Simulation summary

potassium hexafluoroiridate(IV) (space group P-3m1, no. 164); HISS; calculated occupied-unoccupied gap: 3.192 eV; largest atomic spin magnetic moment: 0.654 μ_B
Pb₂Sn₂SeTe₃ (space group R-3m, no. 166), neutral vacant selenium site, simulation box of 32 atoms; HISS+SOC; calculated occupied-unoccupied gap: 0.000 eV
potassium tetrafluoropalladate(II) (space group P4/mmm, no. 123); DD-PBE0; calculated occupied-unoccupied gap: 6.893 eV
Hg₄Zn₃Se₂Te₅ (space group Cm, no. 8), lithium atom occupying a mercury lattice site (site 3 of 4), 1 in every 12 substituted; SG4; calculated occupied-unoccupied gap: 0.000 eV
molybdenum ditelluride (space group P-6m2, no. 187), antimony atom occupying a molybdenum lattice site (site 2 of 3), 1 in every 12 substituted; HSE06; calculated occupied-unoccupied gap: 0.000 eV
SrP₄ (space group P-1, no. 2), potassium atom occupying a strontium lattice site, 1 in every 6 substituted; PBEsol; calculated occupied-unoccupied gap: 0.000 eV; calculated widest gap in the density of states around EF: 0.230 eV
In₇GaAs₅Sb₃ (space group Pm, no. 6), neutral arsenic-on-antimony antisite (site 2 of 3), simulation box of 32 atoms; r2SCAN+SOC; calculated occupied-unoccupied gap: 0.031 eV
cadmium cyanamide (space group R-3m, no. 166), molybdenum atom occupying a cadmium lattice site, 1 in every 8 substituted; TM; calculated occupied-unoccupied gap: 0.000 eV